First-principles data

ordered Ga0.5Al0.5N in P3m1, (11-20) surface plane, 7.9-Å-thick slab by DFT-PBEsol → electron affinity 3.61 eV